Simulation summary

When V_O with added H near the a-Al2O3/a-InGaZnO4 interface (distance from interface 2 into the amorphous Al2O3: 5.1 Å) is calculated with TASK (remark: one site in one model; one charge is only metastable; the passivant doesn't stay bonded at the defect; the same calculation in HSE06 missed its lab check), the thermodynamic transition level ε(+2/+1) relative to the valence band maximum of amorphous InGaZnO4 is -0.26 eV.
When near-interface N_O with added H in a-SiO2/a-InGaZnO4 (model 2) (distance from interface 1 into the amorphous InGaZnO4: 1.5 Å) is calculated with HISS (remark: one site in one model; a metastable level in HSE06; the glass itself may hold the carrier; the passivant doesn't stay bonded at the defect; includes a wider rearrangement of the stack; an unsure charge correction; its depth differs with its charge; the same calculation in HSE06 missed its lab check), the thermodynamic transition level ε(+3/+2) relative to the valence band maximum of amorphous InGaZnO4 is 2.57 eV.